## In2S3 (R-3c), +5.4% shear strain between [11-20] and [1-100]
HSE06 results
electron effective mass: 0.11 m0